First-principles data

TiMoC (P3m1, #156) was studied in DFT (PBEsol), where its density of states within about 0.2 eV of the Fermi level equals 0.644 states/eV per atom and its mean Fermi velocity equals 2.077 10⁵ m/s.
Within DFT (PBEsol), rock-salt zirconium nitride (Fm-3m, #225) is found to have a density of states within about 0.2 eV of the Fermi level of 0.332 states/eV per atom and a mean Fermi velocity of 10.24 10⁵ m/s.
Within DFT (r2SCAN), the (11-20) surface of NbMoCN (P3m1) (5.9 Å film) is found to have a density of states within about 0.2 eV of the Fermi level of 0.372 states/eV per atom.
The (010) surface of HfTiSi4 (Amm2) (7.2 Å film) was studied in DFT (r2SCAN), where its density of states within about 0.2 eV of the Fermi level equals 0.595 states/eV per atom.
FeB-type titanium monosilicide (Pnma, #62) was studied in DFT (PBE), where its density of states within about 0.2 eV of the Fermi level equals 0.297 states/eV per atom.
A sheet of NbBiCl (P3m1, #156) (4-layer) was studied in rev-vdW-DF2 (remark: doubtful: the differences between the cells may be largely numerical noise or rounding), where its density of states within about 0.2 eV of the Fermi level equals 0.574 states/eV per atom.
bcc Fe (Im-3m) was studied in DFT (PBEsol), where its density of states within about 0.2 eV of the Fermi level equals 0.982 states/eV per atom, its mean Fermi velocity equals 3.920 10⁵ m/s, its spin polarisation near the Fermi level equals 45.81 % and its largest spin moment on one atom equals 2.169 μB. Experiment gives it an ordered moment of 2.2 μB (bcc, for Fe, 0 K, neutron diffraction).
A sheet of VSnSSe3 (Cm, #8) (1L) was studied in PBE+D3(BJ), where its density of states within about 0.2 eV of the Fermi level equals 0.468 states/eV per atom, its spin polarisation near the Fermi level equals 55.15 % and its largest spin moment on one atom equals 0.940 μB.
Within DFT (PBE), Cs2ZrPAs (Immm, #71) is found to have a density of states within about 0.2 eV of the Fermi level of 1.144 states/eV per atom.
HfVN2(11-20) surface (P-6m2, #187) (5.3 Å thick layer) was studied in DFT (PBEsol), where its density of states within about 0.2 eV of the Fermi level equals 0.512 states/eV per atom.
FeB-type hafnium monosilicide(100) surface (10.3 Å thick layer) was studied in DFT (r2SCAN), where its density of states within about 0.2 eV of the Fermi level equals 0.481 states/eV per atom.
Within DFT (PBE), the (100) surface of Fe2CoNi (Imm2) (4.9 Å film) is found to have a density of states within about 0.2 eV of the Fermi level of 0.898 states/eV per atom, a spin polarisation near the Fermi level of -63.69 % and a largest spin moment on one atom of 2.894 μB.
MnP (Pnma) was studied in DFT (r2SCAN), where its density of states within about 0.2 eV of the Fermi level equals 0.996 states/eV per atom.
Within DFT (PBEsol), a (001) film of AuSn4 (approximately 10 Å thick, with Bi on the outermost Sn sites) (remark: doubtful) is found to have a density of states within about 0.2 eV of the Fermi level of 0.375 states/eV per atom.
Within DFT (PBEsol), La2GaAl2As(010) surface (Imm2, #44) (4.3 Å thick layer) is found to have a density of states within about 0.2 eV of the Fermi level of 0.786 states/eV per atom.
HfTiGe2Si2 (F222) was studied in DFT (PBE), where its density of states within about 0.2 eV of the Fermi level equals 0.348 states/eV per atom, its shear modulus (Hill average) equals 92.14 GPa, its Young's modulus (Hill average) equals 221.6 GPa, its Poisson's ratio (Hill average) equals 0.203, its longitudinal speed of sound in a polycrystal equals 5.811 km/s and its transverse speed of sound in a polycrystal equals 3.548 km/s.
PaPt3 (P6_3/mmc, #194) was studied in DFT (r2SCAN), where its density of states within about 0.2 eV of the Fermi level equals 0.419 states/eV per atom.
The (311) facet of niobium (Nb) (5.0 Å thick layer) was studied in PW91, where its density of states within about 0.2 eV of the Fermi level equals 1.306 states/eV per atom.
CSi7 (Cm, #8) was studied in WC, where its density of states within about 0.2 eV of the Fermi level equals 0.068 states/eV per atom.
Within DFT (PBEsol), dhcp potassium is found to have a density of states within about 0.2 eV of the Fermi level of 0.796 states/eV per atom and a mean Fermi velocity of 7.771 10⁵ m/s.
Within DFT-LDA, TaVN2 (Imm2, #44) (remark: doubtful) is found to have a density of states within about 0.2 eV of the Fermi level of 0.104 states/eV per atom.
Within DFT (PBE), the (101) facet of niobium disulfide (NbS2) (P4_2/mnm, #136) (8.7 Å thick layer) (remark: doubtful) is found to have a density of states within about 0.2 eV of the Fermi level of 0.354 states/eV per atom.
Within DFT (PBEsol), the (10-10) surface of AuFeTe2 (P-3m1) (3.6 Å film) (remark: doubtful) is found to have a density of states within about 0.2 eV of the Fermi level of 1.478 states/eV per atom.
Within DFT (r2SCAN), TiGeSi(001) surface (P2/c, #13) (6.5 Å thick layer) is found to have a density of states within about 0.2 eV of the Fermi level of 0.681 states/eV per atom.